Computed values

CaPd2Au4 [I4/mmm] was studied in HSE06, where its DOS within ~0.2 eV of EF equals 0.256 states/eV per atom. TaMo2CN2 (11-20) [P-6m2] (7.2 Å film) was studied in r2SCAN+SOC, where its DOS within ~0.2 eV of EF equals 0.471 states/eV per atom. Mo2Cr (0001) [P-3m1] (7.9 Å film) was studied in SOGGA, where its DOS within ~0.2 eV of EF equals 0.948 states/eV per atom. Within r²SCAN, Pd5Ge (110) [C2/m] (8.9 Å film) is found to have a DOS within ~0.2 eV of EF of 0.580 states/eV per atom. Within GGA-PBEsol, the (010) surface of Co7Ga3 [C2/m] (6.0 Å film) is found to have a DOS within ~0.2 eV of EF of 1.163 states/eV per atom, a degree of spin polarisation around EF of -64.06 % and a largest atomic spin magnetic moment of 1.843 μB. Within LDA, TiIrCoAl [P4mm] is found to have a DOS within ~0.2 eV of EF of 0.608 states/eV per atom and a mean Fermi velocity ⟨vF⟩ of 2.409 10⁵ m/s. Hf2Ge (101) [I4/mcm] (4.1 Å film) was studied in r²SCAN, where its DOS within ~0.2 eV of EF equals 0.947 states/eV per atom. Within r²SCAN, Mg2Zr2Zn (101) [I4/mmm] (9.3 Å film) is found to have a DOS within ~0.2 eV of EF of 0.886 states/eV per atom. Ti3RuPd4 (110) [P4/mmm] (11.2 Å film) was studied in optB88-vdW, where its DOS within ~0.2 eV of EF equals 0.747 states/eV per atom. The (110) surface of BaZn [Pm-3m] (16.9 Å film) was studied in vdW-DF-cx, where its DOS within ~0.2 eV of EF equals 0.742 states/eV per atom. Within HSE06, Fe13Si2 (100) [C2/m] (11.3 Å film) is found to have a DOS within ~0.2 eV of EF of 0.286 states/eV per atom, a degree of spin polarisation around EF of -32.81 % and a largest atomic spin magnetic moment of 3.106 μB. La2Sb (101) [P4/nmm] (16.4 Å film) was studied in GGA-PBEsol, where its DOS within ~0.2 eV of EF equals 1.351 states/eV per atom. The (010) surface of Hf4Zr2CN5 [C2/m] (4.8 Å film) was studied in r²SCAN, where its DOS within ~0.2 eV of EF equals 0.514 states/eV per atom. Within HSE12, V4MoPt5 [P4/mmm] is found to have a DOS within ~0.2 eV of EF of 0.413 states/eV per atom. The (010) surface of TiPtGe2 [Pmc21] (6.4 Å film) was studied in r2SCAN+rVV10, where its DOS within ~0.2 eV of EF equals 0.550 states/eV per atom. IrAg2CuAl4 (11-20) [P3m1] (4.2 Å film) was studied in HSE06, where its DOS within ~0.2 eV of EF equals 0.409 states/eV per atom. La3Pt2CuIn3 (10-10) [P-62m] (20.0 Å film) was studied in r2SCAN+SOC, where its DOS within ~0.2 eV of EF equals 0.637 states/eV per atom. CaVB4 (11-20) [P6/mmm] (9.1 Å film) was studied in HSE06, where its DOS within ~0.2 eV of EF equals 0.179 states/eV per atom. Within HSE06, the (100) surface of perovskite SrIrO3 [Pnma] (8.4 Å film) (remark: doubtful: the cells may differ in a second way, such as a distortion that only some of them made, so their differences needn't come from the stated change) is found to have a DOS within ~0.2 eV of EF of 0.239 states/eV per atom. Within GGA-PBEsol, a film with its surfaces parallel to the (100) planes of Y8Ag2Ga (about 8 Å thick (on the ordered crystal's own axes)) is found to have a DOS within ~0.2 eV of EF of 1.309 states/eV per atom. The (001) surface of CrP4 [C2/c] (5.3 Å film) was studied in vdW-DF2, where its DOS within ~0.2 eV of EF equals 0.618 states/eV per atom. Within r²SCAN, the (010) surface of IrSi [P21/c] (11.4 Å film) is found to have a DOS within ~0.2 eV of EF of 0.276 states/eV per atom. Within r2SCAN+SOC, NbIr4Al5 [P4/mmm] is found to have a DOS within ~0.2 eV of EF of 0.228 states/eV per atom. Ti6PtTe2 (10-10) [P-62m] (18.7 Å film) was studied in v2-sregTM, where its DOS within ~0.2 eV of EF equals 1.060 states/eV per atom. Within GGA-PBEsol, YNi2Zn (001) [Pmma] (13.0 Å film) is found to have a DOS within ~0.2 eV of EF of 0.632 states/eV per atom. Within HSE06, a film with its surfaces parallel to the (100) planes of SrIn2Bi (about 10 Å thick (on the ordered crystal's own axes), with Ga for the outermost In) is found to have a DOS within ~0.2 eV of EF of 0.277 states/eV per atom. Within r²SCAN, CaNiSi2 [P63/mmc] is found to have a DOS within ~0.2 eV of EF of 0.293 states/eV per atom. Within HISS, NbRh8 (110) [I4/mmm] (11.4 Å film) is found to have a DOS within ~0.2 eV of EF of 0.778 states/eV per atom. Within HSE06, NbPd (100) [C2/m] (4.5 Å film) (remark: doubtful) is found to have a DOS within ~0.2 eV of EF of 0.583 states/eV per atom. Within r²SCAN, MgPt8 [I4/mmm] is found to have a DOS within ~0.2 eV of EF of 0.890 states/eV per atom. epsilon1-tricopper germanide (100) (6.2 Å film) was studied in GGA-PBEsol, where its DOS within ~0.2 eV of EF equals 0.388 states/eV per atom. Within GAM, Pd7ZnSb2As2 (001) [I4/mmm] (14.9 Å film) (remark: doubtful) is found to have a DOS within ~0.2 eV of EF of 0.493 states/eV per atom.